| crystal | space group | functional | remark | result | experimental value |
|---|---|---|---|---|---|
| Ge3Si3N8 | C2 | PBEsol | - | shear modulus (Hill average) 121.2 GPa; Young's modulus (Hill average) 308.9 GPa | - |
| MoPBr | P63mc | PBE+D3(BJ) | doubtful | shear modulus (Hill average) 45.54 GPa; Young's modulus (Hill average) 110.4 GPa; elastic constant C11 178.0 GPa; elastic constant C12 43.38 GPa; elastic constant C13 28.95 GPa; elastic constant C33 73.52 GPa | - |
| Ag2In2SeTe3 | Fmm2 | MACE-MPA-0 (machine-learned potential) | - | shear modulus (Hill average) 11.33 GPa; Young's modulus (Hill average) 30.84 GPa; highest zone-centre vibration of the computed cell 169.1 cm⁻¹; energy of mixing from AgInTe2 and AgInSe2 in the P-4m2 structure 0.586 meV/atom; Poisson's ratio (Hill average) 0.360; longitudinal speed of sound in a polycrystal 3.040 km/s | - |
| O4SiTh | I41/amd | PBEsol | - | shear modulus (Hill average) 59.79 GPa; Young's modulus (Hill average) 161.1 GPa; elastic constant C11 315.0 GPa; elastic constant C12 50.64 GPa; elastic constant C13 123.6 GPa; elastic constant C33 390.5 GPa | - |
| 2H-SiC | P63mc | r²SCAN | - | shear modulus (Hill average) 202.4 GPa; Young's modulus (Hill average) 468.4 GPa; Poisson's ratio (Hill average) 0.157; longitudinal speed of sound in a polycrystal 12.43 km/s; transverse speed of sound in a polycrystal 7.924 km/s; elastic Debye temperature 1191 K | SiC (3C, F-43m): Debye temperature 1200 K (300 K); SiC (6H, P63mc): Poisson's ratio 0.17; SiC (hexagonal, P63mc): Young's modulus 400 GPa; SiC (phase not stated): shear modulus 186 GPa, longitudinal speed of sound 11800 m/s (ceramic, 1.8% porosity), transverse speed of sound 7.27 km/s (approximate) |
| MgHg2ZnTe4 | I-4 | PBE+D3(BJ) | - | shear modulus (Hill average) 12.02 GPa; Young's modulus (Hill average) 32.82 GPa; elastic constant C11 49.50 GPa; elastic constant C12 37.06 GPa; elastic constant C13 35.49 GPa; elastic constant C33 50.36 GPa | - |
| AsIn3P2 | I-4m2 | PET-OMat-S (machine-learned potential) | - | shear modulus (Hill average) 29.05 GPa; Young's modulus (Hill average) 73.90 GPa; elastic constant C11 99.34 GPa; elastic constant C12 21.62 GPa; elastic constant C13 41.22 GPa; elastic constant C33 78.94 GPa | - |
| CdSb2Sn | R3m | PET-OMAD-S (machine-learned potential) | - | shear modulus (Hill average) 14.14 GPa; Young's modulus (Hill average) 38.08 GPa; elastic constant C11 65.76 GPa; elastic constant C12 38.90 GPa; elastic constant C13 25.29 GPa; elastic constant C33 63.18 GPa | - |
| N7Sc4Y3 | R3m | PBEsol | - | shear modulus (Hill average) 141.5 GPa; Young's modulus (Hill average) 340.3 GPa; elastic constant C11 374.3 GPa; elastic constant C12 99.26 GPa; elastic constant C13 95.14 GPa | - |
| O8TaTi2V | P1 | SevenNet-0 (machine-learned potential) | - | shear modulus (Hill average) 76.59 GPa; Young's modulus (Hill average) 201.4 GPa; highest zone-centre vibration of the computed cell 776.6 cm⁻¹; energy of mixing from TiVO4 and TiTaO4 in the Pc structure -101.7 meV/atom; Poisson's ratio (Hill average) 0.315; longitudinal speed of sound in a polycrystal 7.092 km/s | - |
| Si3Sn | Fmm2 | MACE-MPA-0 (machine-learned potential) | - | shear modulus (Hill average) 20.12 GPa; Young's modulus (Hill average) 54.19 GPa; energy of mixing from Si and Sn in the I4/mmm structure 97.25 meV/atom | - |
| MoCrSi2 | P21 | PET-OMat-S (machine-learned potential) | - | shear modulus (Hill average) 96.93 GPa; Young's modulus (Hill average) 247.7 GPa; Poisson's ratio (Hill average) 0.278; longitudinal speed of sound in a polycrystal 7.057 km/s; transverse speed of sound in a polycrystal 3.915 km/s; elastic Debye temperature 546.6 K | - |
| Nb3W | Fm-3m | PET-MAD-S 1.6 (machine-learned potential) | - | shear modulus (Hill average) 28.82 GPa; Young's modulus (Hill average) 80.89 GPa; highest zone-centre vibration of the computed cell 194.5 cm⁻¹; energy of mixing from Nb and W in the Im-3m structure -11.66 meV/atom; Poisson's ratio (Hill average) 0.403; longitudinal speed of sound in a polycrystal 4.034 km/s | - |
| GaInSe2 | P-3m1 | PET-OMat-S+D3(BJ) (machine-learned potential) | - | shear modulus (Hill average) 15.49 GPa; Young's modulus (Hill average) 39.56 GPa; elastic constant C11 71.77 GPa; elastic constant C12 24.22 GPa; elastic constant C13 11.79 GPa; elastic constant C33 41.27 GPa | - |
| CdS4Se3TeZn7 | Pm | PET-OMAD-S (machine-learned potential) | - | shear modulus (Hill average) 26.47 GPa; Young's modulus (Hill average) 69.75 GPa; highest zone-centre vibration of the computed cell 324.7 cm⁻¹; energy of mixing from Cd8S4Se3Te and Zn8S4Se3Te in the Pm structure 11.96 meV/atom | - |
| BaCuO3Sr | Pmmn | SevenNet-l3i5 (machine-learned potential) | - | shear modulus (Hill average) 45.13 GPa; Young's modulus (Hill average) 115.4 GPa | - |